Within r2SCAN, Pd14PtZn in Amm2 is found to have a maximum ρλ over the transport axes of 12.5 ×10⁻¹⁶ Ω m² and a spin polarization P of the electric current of 13 %.